Calculated properties

| Formula | Symmetry | Case | measured | Functional | Remark | Result |
|---|---|---|---|---|---|---|
| ThCr2Si2-type BaRu2As2 | I4/mmm | - | - | DFT-LDA | doubtful: it includes the strain energy of another functional's geometry | energy of formation -0.70 eV/atom |
| Bi2Te2S | R-3m | - | a = 4.238, c = 29.589 Å (tetradymite), density 7.5 g/cm³ (tetradymite, natural mineral) | PBE+D3(BJ) | - | lattice constant a 4.242 Å; lattice constant c 29.32 Å; density 7.689 g/cm³; mean distance to the nearest neighbour 3.007 Å; mean spacing of the layers 9.773 Å |
| alpha-silicon nitride | P31c | - | formation enthalpy -850.9 kJ/mol (α) | WC | doubtful: it includes the strain energy of another functional's geometry | energy of formation -1.22 eV/atom |
| Ga2Al3P2As3 | Cm | - | - | r2SCAN+D3(BJ) | - | theoretical widest gap near the Fermi level 1.762 eV; theoretical gap between filled and empty levels 1.762 eV |
| FeNi6 | C2/m | - | - | GGA-PBE | - | density of states within about 0.2 eV of the Fermi level 1.280 states/eV per atom; spin polarisation near the Fermi level -73.42 %; largest spin moment on one atom 2.717 μB |
| cooperite (platinum(II) sulfide) | - | point defect S_Pt^0, under -0.75% of biaxial strain in the (001) plane, 32-atom cell | PtS (tetragonal, B17, P42/mmc): band gap 0.64 eV (polycrystal, thermal gap, p-type) | r²SCAN | - | theoretical widest gap near the Fermi level 0.742 eV; theoretical gap between filled and empty levels 0.742 eV |
| lithium hexafluorozirconate | P-31m | point defect Cu_i^0, 27-atom cell, from the pure elements | - | SevenNet-0+D3(BJ) (machine-learned potential) | - | defect formation energy 3.67 eV |
| ordered W0.25Mo0.75N | P-3m1 | point defect Ti_W, 1 in 4 | - | RPBE | doubtful: it includes the strain energy of another functional's geometry | substitution energy -3.21 eV |
| PtCuAl3 | P3m1 | under +2% of biaxial strain in the (0001) plane | - | GGA-PBEsol | - | density of states within about 0.4 eV of the Fermi level 0.245 states/eV per atom |
| ordered MoS0.5Se1.5 | P3m1 | point defect Se_S^0, 24-atom cell, from the pure elements | - | PBE+D3(BJ) | - | defect formation energy 0.45 eV |
| Fe2Ni3Zn | Pmmm | neutral Fe-on-Ni antisite (next to 4 Fe, 4 Ni and 4 Zn), 36-atom cell, from the pure elements | - | GGA-PBEsol | - | defect formation energy 0.51 eV |
| GeSiCSn | R3m | (11-20) surface, 7.5 Å film | - | GGA-PBE | - | mean distance to the nearest neighbour 2.061 Å; distance between the film's outermost nuclei 6.795 Å; shortest distance between two atoms 1.791 Å |
| Y2Sc2AlN5 | R3m | point defect O_N (next to 6 Y), 1 in 15 | - | GGA-PBEsol | - | lattice constant a 3.221 Å; lattice constant c 39.26 Å; mean distance from the doped site to its 6 nearest neighbours 2.381 Å; change in volume per atom -0.535 % |
| LiHg2Bi | Fm-3m | - | - | GGA-PBEsol | - | lattice constant a 7.238 Å |
| tetragonal iron telluride | P4/nmm | point defect V_Te^0, 32-atom cell | - | rev-vdW-DF2 | - | density of states within about 0.4 eV of the Fermi level 0.792 states/eV per atom; spin polarisation near the Fermi level 1.24 %; net spin moment of the cell 32.47 μB; largest spin moment on one atom 2.267 μB |
| Ba2Pd4BiAs3 | I4mm | - | - | WC | - | density of states within about 0.4 eV of the Fermi level 0.530 states/eV per atom |
| SnPbSi4C5Ge | Cm | - | - | r²SCAN | doubtful: the cell and its end members may not have kept one structure | energy of mixing from Sn2Si4C5Ge and Pb2Si4C5Ge in the Cm structure 65.77 meV/atom |
| antimony trisulfide | Pnma | point defect Sn_Sb (3-fold site), 1 in 16 | - | DFT-LDA | doubtful | net spin moment of the cell 0.151 μB; largest spin moment on one atom 0.037 μB |
| NiCu5 | C2/m | (010) surface, 7.5 Å film | - | r²SCAN | doubtful: it includes the strain energy of another functional's geometry | surface energy 1.87 J/m2 |
| HfNbS4 | P2/m | sheet, 2 layers | - | rev-vdW-DF2 | - | theoretical band gap 0.00 eV |
| ordered Zr0.5Ti0.5Si (100) | Pmn2_1 | 9.3 Å film | - | GGA-PBE | - | theoretical band gap 0.00 eV |
| NbTiN2 (11-20) | P3m1 | 9.6 Å film | - | r²SCAN | - | density of states within about 0.2 eV of the Fermi level 0.455 states/eV per atom |
| Ge2SbScSe5 | P3m1 | ultrathin sheet, 1 layer | - | rev-vdW-DF2 | doubtful | electron affinity 4.34 eV |
| Hf2ZrS2Se4 | Cm | - | - | r2SCAN+D3(BJ) | - | hole mass (harmonic mean over directions) 0.366 m_e |